dissociation of adsorbed SiFN(CH3)2 into adsorbed SiN(CH3)2 and adsorbed F on the Si-terminated (021) surface of ZrSi2 (c < a < b setting) | rev-vdW-DF2 (remark: the barrier may be too low, as DFT didn't follow the whole path) | stretched Si-F bond length in the TS geometry (bond breaking) 2.21 Å | modulus of the imaginary harmonic frequency of the transition structure on a rigid slab 125 1/cm | q_Bader(ads) at the TS -0.50 e | zero-point energy correction to the forward activation energy -0.03 eV